DFT results

Calculations on In₃Ga₂AlSb₆ (No. 8) with DFT-LDA yield an average volume per atom of 30.8 Å³ per atom.
With vdW-DF-cx, we obtain for ordered Cd₁.₅Mg₀.₅SnS₃ (No. 99) (remark: doubtful: it includes the strain energy of another functional's geometry) a formation enthalpy of -0.57 eV per atom.